Simulation summary

1. monoclinic ZrO2 in P21/c, Ni on Zr's site, charge +1, spin 1/2, about C1 symmetry, nucleus: O with 1 Ni at 1.87 Å and 3 Zr at 2.19 to 2.32 Å, 3.8 Å from the atom with the most spin: HSE06 (remark: a lower, rearranged state exists) integrated p spin density inside the atomic PAW sphere -0.010 electrons
2. monoclinic HfO2 in P21/c, Pd on Hf's site, charge -1, spin 1/2, about C1 symmetry, nucleus: O with 3 Hf at 2.14 to 2.25 Å and 1 Pd at 2.16 Å, 2.16 Å from the atom with the most spin: HSE06 integrated p spin density inside the atomic PAW sphere 0.013 electrons
3. alpha-Al2O3, substitutional mercury impurity at the aluminum site, charge +1, spin 1, about C3 symmetry, nucleus: O with 4 Al at 1.84 to 2.01 Å, 4.2 Å from the atom with the most spin, mean of 3 alike: HSE06 integrated p spin density inside the atomic PAW sphere 0.019 electrons
4. MgO in Fm-3m, B on Mg's site next to F on O's site, charge -1, spin 1/2, about Cs symmetry, nucleus: O with 5 Mg at 1.95 to 2.06 Å, 2.56 Å from the atom with the most spin, mean of 2 alike: HSE06 integrated p spin density inside the atomic PAW sphere 0.013 electrons
5. Al1 N1, germanium-beryllium pair (Ge_Al–Be_Al), charge +1, spin 1/2, about C1 symmetry, nucleus: N with 4 Al at 1.89 to 1.90 Å, 2.89 Å from the atom with the most spin: HSE06 integrated p spin density inside the atomic PAW sphere 0.033 electrons
6. HfZrO4 in Pc, Ta on Hf's site next to Y on Zr's site, polar orthorhombic phase, Hf and Zr in alternate (001) planes, charge -1, spin 1/2, about C1 symmetry, nucleus: O with 1 Ta at 2.04 Å, 1 Zr at 2.14 Å and 1 Hf at 2.16 Å, 2.04 Å from the atom with the most spin: HSE06 integrated p spin density inside the atomic PAW sphere 0.004 electrons
7. cubic Y2O3 in Ia-3, Zr on Y's site next to interstitial H, charge -1, spin 1/2, on the Y site with 6 O at a mean 2.28 Å, about C1 symmetry, nucleus: O with 1 Zr at 2.17 Å and 3 Y at 2.25 to 2.32 Å, 2.17 Å from the atom with the most spin: HSE06 integrated p spin density inside the atomic PAW sphere 0.009 electrons
8. Ga1 N1, lithium-calcium pair (Li_i–Ca_Ga), charge +1, spin 1/2, about Cs symmetry, nucleus: N with 4 Ga at 1.92 to 1.95 Å, 2.81 Å from the atom with the most spin, mean of 2 alike: HSE06 integrated p spin density inside the atomic PAW sphere 0.045 electrons
9. α-quartz SiO2 in P3_221, copper-zirconium pair (Cu_i–Zr_Si), charge 0, spin 1/2, about C1 symmetry, nucleus: O with 2 Si at 1.63 to 1.64 Å and 1 Cu at 2.19 Å, 2.19 Å from the atom with the most spin: HSE06 (remark: this charge is never the stable one) integrated p spin density inside the atomic PAW sphere 0.008 electrons
10. beta-Si3N4, substitutional mercury impurity at the silicon site, charge +1, spin 3/2, about C1 symmetry, nucleus: N with 2 Si at 1.71 to 1.73 Å and 1 Hg at 2.06 Å, 3.45 Å from the atom with the most spin: HSE06 (remark: the ground state is unsure) integrated p spin density inside the atomic PAW sphere 0.449 electrons